At the GGA-PBEsol level, Hf0.5Zr0.5O2 in the polar orthorhombic Pca2_1 structure doped with Si at 3.12% of cation sites and containing uncompensated O vacancies at 3.12% of O sites (zero pressure, one Zr16Hf15SiO62 SQS) (remark: not checked against measurements) shows an εr^S (static, mean) of 25.1, a mean optical dielectric constant of 5.79, an εa at fixed strain (static, long axis) of 22.0, an εb at fixed strain (static) of 26.8 and a low-frequency dielectric constant along [001], the polar axis, at constant strain of 26.4.